First-principles data

Crystal  Case  Theory  Remark  IR intensity per cell with the field normal to the surface [km/mol]
α-cristobalite SiO2(101) with 4.9 single silanols per nm²  band of the bend of OH bonded to Si (the highest in wavenumber of 3 such; one mode per cell) at the reacting site after the step O-Ru(C5H5)(CO)2* + H2O → O-Ru(OH)(CO)2* + CpH (earlier: RuCpEt(CO)2 binds at O-H and loses Et as C2H6), 1.6 nm² cell  DFT-PBEsol  not checked against measurements; the product may have lower forms  1.3